Computed values

At the r2SCAN level, a randomly substituted solid solution of Cu2Zn0.75Fe0.25SnS4 (I-42m, #121) shows a mean nearest-neighbour Zn–S distance of 2.35 Å and a mean nearest-neighbour Fe–S distance of 2.32 Å. According to r2SCAN, ordered Hg0.2Cd0.8O (I4/m, #87) has a shortest Cd–O bond length of 2.32 Å and a shortest Hg–O bond length of 2.36 Å. At the r2SCAN level, a randomly substituted solid solution of Co2Mn0.5V0.5Al (Fm-3m, #225) shows a cell volume per atom of 11.6 Å^3/atom. At the r2SCAN+rVV10 with HSE06 band edges level, Al on Mg's site in MgHgCd2Se4 (I-42m) (in the growth that favours it most) shows a formation energy (charge +1, Fermi level at VBM) of -1.15 eV and a formation energy (charge 0, Fermi level at VBM) of 0.44 eV. At the r2SCAN with HSE06 band edges level, Al_Si in indium pyrosilicate (In2Si2O7) (C2/m, #12) (remark: further charges may be stable) shows a transition level ε(0/-) measured from the VBM of 1.40 eV and a transition level ε(0/-) measured down from the CBM of 3.31 eV. At the r2SCAN+rVV10 level, a randomly substituted solid solution of CdxZn1−xTe (x = 0.743) (F-43m, #216) shows a mixing energy per atom (ΔE_mix) of 6.8 meV/atom, a regular-solution coefficient of the mixing energy of 0.071 eV per shared site, a calculated density of 5.77 g/cm^3 and a relative volume deviation from Vegard's law of -0.3 %. According to r2SCAN with HSE06 band edges, Se vacancy in Zn5Se4S (R3m) (site 3a at 0 0 0.95) (remark: further charges may be stable) has a zero-phonon energy for electron capture at a centre of charge +1 of 1.63 eV, a Franck–Condon shift for electron capture at charge +1 of 1.23 eV, an average phonon energy for electron capture in charge state +1 of 12 meV, a lower limit on the Huang–Rhys factor for electron capture by a center of charge +1 of 100.1 and a classical barrier height E_b for radiationless electron capture at defect charge +1 of 0.03 eV. According to HSE06, F_S in ordered Mg0.2Cd0.8S (R3m, #160) (Wyck. 3a, frac. coords. 0 0 0.35) (remark: further charges may be stable) has a transition level ε(+/-) measured from the VBM of 2.31 eV and a transition level ε(+/-) measured down from the CBM of 0.08 eV. At the r2SCAN+rVV10 level, LiRhCl4 (P2/m, #10) shows an energy of exfoliation of 15.6 meV/Å², an exfoliation energy of 56 meV/atom, a monolayer ionization potential of 6.97 eV and a monolayer EA of 5.56 eV. According to r2SCAN, ferroelectric lithium metatantalate has a shortest Ta–O bond length of 1.91 Å and a shortest Li–O bond length of 2.04 Å. At the r2SCAN level, a neutral Mo vacancy in beta-MoSi2 (P6222) (Mo-rich) shows an energy of formation of 3.01 eV. At the r2SCAN with HSE06 band edges level, Ti_Nb in cation-ordered rock-salt trilithium niobate (remark: further charges may be stable) shows a zero-phonon energy for electron capture at a centre of charge 0 of 4.37 eV, a Franck–Condon shift for electron capture at charge 0 of 1.05 eV, an average phonon energy for electron capture in charge state 0 of 69 meV, a lower limit on the Huang–Rhys factor for electron capture by a center of charge 0 of 15.3, a classical barrier height E_b for radiationless electron capture at defect charge 0 of 2.62 eV and a luminescence peak if a centre of charge 0 captures an electron radiatively of 3.32 eV.